We ran HSE06 on a neutral carbon vacancy (next to 2 Nb, 3 Ta and 1 Ti) in triclinic tantalum niobium titanium carbide Ta3Nb2TiC6 (No. 2) (24 atoms per supercell) and found that its density of states within about 0.4 eV of the Fermi energy is 0.258 states/eV per atom.
When a ruthenium-on-tantalum substitution in 1T-tantalum disulphide (No. 164) (Ru doping level: 25%) is calculated with SCAN, the density of states within about 0.4 eV of the Fermi energy is 0.282 states/eV per atom.
When a neutral iridium vacancy (4-fold site) in tetragonal Ca-Ir-Sn compound CaIr2Sn2 (No. 129) (30 atoms per supercell) is calculated with r2SCAN+SOC, the density of states within about 0.4 eV of the Fermi energy is 0.484 states/eV per atom.
When a cesium-on-barium substitution in cubic Ba-Pt-In compound BaPt4In (No. 216) (sublattice concentration 1/4) is calculated with mBEEF, the density of states within about 0.4 eV of the Fermi energy is 0.414 states/eV per atom.
We ran HISS on RuPt2 (I4/mmm) and found that its density of states within about 0.4 eV of the Fermi energy is 0.800 states/eV per atom.
We ran r2SCAN on O substituting for N (site 1 of 3) in ScHf4N5 (C2/m) (1 in 15) and found that its density of states within about 0.4 eV of the Fermi energy is 0.285 states/eV per atom.
We ran r2SCAN on a phosphorus-on-carbon substitution in tetragonal Ti2VCN2 (No. 107) (sublattice concentration 1/5) and found that its density of states within about 0.4 eV of the Fermi energy is 0.505 states/eV per atom.
When Fe substituting for Ni (12-fold site) in ZrNi5Si (P4/mmm) (1 in 20) is calculated with LDA, the density of states within about 0.4 eV of the Fermi energy is 0.358 states/eV per atom.